Li2Pt3Ge (No. 212) by r²SCAN → enthalpy of formation -0.61 eV atom⁻¹
Ga2SnTe (No. 122), (112) slab by r2SCAN+rVV10 → E_surf 0.70 J/m²
MgZn3O4 (Pmn21), (100) surface by r2SCAN+rVV10 → E_surf 1.44 J/m²
Hg2BeTe3 (No. 36) by HSE → calculated Eg (direct) 1.16 eV
sulvanite-type Cu3NbTe4 by r2SCAN, of the electrons alone, at long wavelengths → RI 3.066, birefringence 0.000
MgCd2Te3 (No. 44) by r²SCAN → optical dielectric constant calculated with r2SCAN 6.45
Ca5Zn3 (No. 140) by r²SCAN → enthalpy of formation -0.19 eV atom⁻¹
ZnBe3Se4 (No. 121) by r²SCAN → enthalpy of formation -0.90 eV atom⁻¹
Ti6VO12 (R-3) by r²SCAN → maximum local magnetic moment 1.70 μ_B, magnetisation μ0M 0.31 T, magnitude of the spin polarisation P at the Fermi energy 100 %, E(lowest non-FM order) − E(FM) 69 meV per magnetic atom
Ga4SnSb2Te (No. 82), temperature: 600, bands: hse06, carriers: electrons, doping: 19 by phonons at Γ and the response to a field (r2SCAN+rVV10) → εs (AMSET input) 17.6, effective polar phonon energy 21 meV
HfZr2N (No. 36), (021) slab by r²SCAN → E_surf 2.18 J/m²
Fe5Co4Ge (No. 166), double counting: fixed, bands: r2scan, kelvin: 600 by r2SCAN+DMFT at 600 K with a fixed double counting → relative resistivity variation (assumed scattering rate 1/τ → 0.1/τ) 4 %, DMFT power factor in the paramagnetic state at 600 K 1.4 μW/(cm K²), κel (DMFT, PM phase, T = 600 K) 12.0 W m-1 K-1